Relaxed structures from a DFT study of the aqueous oxidation of the Ge-Si bond of GeH(OH)2-SiH3 (a cluster model of SiGe) by H2O2; 3 further explicit waters, multistep oxidation

They can include metastable forms and fragments. Learned potentials proposed many of the starting structures.

An intermediate (1 Ge, 14 H, 7 O and 1 Si atoms, singlet), relaxed in B3LYP-D4 in a continuum of water:
23
pbc="F F F"
O -1.27 1.592 3.145
Ge 0.021 1.1 1.912
O -0.637 -0.802 1.697
Si -0.097 2.224 -0.584
O 1.105 0.971 -0.535
O 1.724 0.609 -1.856
O 1.231 -2.47 0.895
O 0.482 -1.842 -1.688
O -1.949 -1.209 -0.553
H -2 2.053 2.706
H 1.127 0.663 2.938
H 0.125 -1.437 1.502
H 0.178 3.556 0.013
H 0.107 2.493 -2.064
H -1.548 1.899 -0.534
H 0.957 -1.006 -1.91
H 1.319 1.256 -2.473
H 2.139 -2.167 1.054
H 1.073 -2.323 -0.069
H 0.603 -2.431 -2.447
H -2.309 -0.4 -0.948
H -1.148 -1.429 -1.088
H -1.23 -0.9 0.887
